Simulation summary

At the DD-PBE0 on HSE06 geometries level, a Zn$_{\mathrm{Si}}$-Cu$_{\mathrm{i}}$ pair in diamond cubic Si (charge +1, spin 1, about C3v symmetry, nucleus: Si with 4 Si at 2.35 to 2.38 Å and 1 Cu at 2.55 Å, 2.35 Å from the atom with the most spin, mean of 3 alike) (remark: the ground state is unsure; probably depends on the cell's size; the isotropic part lacks core polarization) shows a Si-29 contact hyperfine constant of 3.83 MHz and a ²⁹Si dipolar hyperfine coupling T (A∥ = a$_{iso}$ + 2T) of -0.95 MHz. At the HSE06 hybrid DFT level, a Va$_{\mathrm{Si}}$-O$_{\mathrm{i}}$ pair in 4H-SiC [P6$_3$mc, hexagonal] (4H polytype, charge -1, spin 1/2, on the hexagonal site of Si, about Cs symmetry, nucleus: Si with 4 C at 1.84 to 1.90 Å, 1.84 Å from the atom with the most spin) (remark: the isotropic part lacks core polarization) shows a Si-29 contact hyperfine constant of 29.6 MHz and a ²⁹Si dipolar hyperfine coupling T (A∥ = a$_{iso}$ + 2T) of 0.53 MHz.